monoclinic SnGe$_3$Si$_{10}$ in #8 by DFT-r2SCAN => a 28.10 Å, length of lattice vector b 3.935 Å, c-axis lattice parameter 5.565 Å
orthorhombic ordered Cd$_{0.25}$Hg$_{0.75}$Te in #38 by WC (remark: doubtful: it includes the strain energy of another functional's geometry) => CdTe–HgTe mixing energy (P42/mnm endmembers as reference) 5.578 meV/atom
LaS2 in Pnma, (100) surface, 8.0 Å film by DFT-r2SCAN => E$_{vac}$ − E$_{VBM}$ 6.10 eV
KGdTe2 in R-3m, neutral H interstitial, 28-atom cell by DFT-PBEsol => largest displacement of a host atom 0.131 Å